r2SCAN with semicore states gives an O atom (bonded to 3 Ga at 1.87 to 1.94 Å) in amorphous Ga-Zn-O with Ga:Zn = 5:1 (defect-free, quenched sample 6) (remark: such values missed their lab check; a learned potential made the glass) a C_Q(¹⁷O) of 6.03 MHz. r²SCAN predicts that an O atom (bonded to 2 Ga; to 1 In and 2 Ga without the defect; 2.51 Å from the defect) at interstitial H (charge -1; as H on metal; nearest metals In at 1.7 Å, Ga at 2.3 Å, Ga at 2.7 Å, Ga at 2.9 Å and Ga at 3.0 Å) in amorphous In-Ga oxide (In:Ga = 1:5) (remark: such values missed their lab check; a learned potential made the glass; usually not the lowest form at this charge; includes a lasting rearrangement of the glass) has a C_Q(¹⁷O) of -6.19 MHz and an EFG asymmetry parameter η of 0.85. LAK on r2SCAN geometries predicts that an O atom (bonded to 2 In and 1 Ga at 1.85 to 2.12 Å) in a-InGaZnO (In:Ga:Zn = 3:2:1) (defect-free, quenched sample 4) (remark: such values missed their lab check; a learned potential made the glass) has a C_Q(¹⁷O) of 5.27 MHz. LAK on r2SCAN geometries gives an O atom (bonded to 2 In and 1 Ga; to 3 In and 1 Ga without the defect; 2.53 Å from the defect) at interstitial H (charge -1; as H on metal; nearest metals In at 1.7 Å, In at 2.3 Å, Ga at 3.0 Å, In at 3.1 Å and Ga at 3.1 Å) in amorphous In-Ga-O with In:Ga = 1:2 (remark: such values missed their lab check; a learned potential made the glass; usually not the lowest form at this charge) a C_Q(¹⁷O) of 3.43 MHz. r²SCAN gives an O atom (bonded to 1 In and 2 Ga; 3.23 Å from the defect) at an O vacancy holding two H (charge +2; as one H on metal and a hydroxyl; the missing O was bonded to 2 In and 2 Ga; nearest metals Ga at 1.9 Å, Ga at 2.4 Å, In at 2.5 Å, In at 3.0 Å and In at 3.4 Å) in a-InGaZnO (In:Ga:Zn = 2:3:1) (remark: such values missed their lab check; a learned potential made the glass) a C_Q(¹⁷O) of 5.42 MHz and an EFG asymmetry parameter η of 0.63. LAK on r2SCAN geometries predicts that an O atom (bonded to 4 Zn; 3.12 Å from the defect) at interstitial H (charge +1; as a hydroxyl; nearest metals Zn at 2.3 Å, Zn at 2.3 Å, Ga at 2.4 Å, Zn at 2.5 Å and Ga at 3.0 Å) in amorphous Ga-Zn-O with Ga:Zn = 1:1 (remark: such values missed their lab check; a learned potential made the glass) has a C_Q(¹⁷O) of -1.09 MHz. r²SCAN gives an O atom (bonded to 1 In and 2 Ga; 2.55 Å from the defect) at an O vacancy holding one H (charge -1; as H on metal; the missing O was bonded to 4 In; nearest metals In at 2.1 Å, In at 2.2 Å, In at 2.3 Å, In at 2.4 Å and Ga at 2.7 Å) in amorphous In-Ga oxide (In:Ga = 2:1) (remark: such values missed their lab check; a learned potential made the glass; it may ionize in a larger cell; metals trap two of the electrons, and in HSE06 such forms are almost never as stable as charge +1) a C_Q(¹⁷O) of 5.28 MHz and an EFG asymmetry parameter η of 0.28.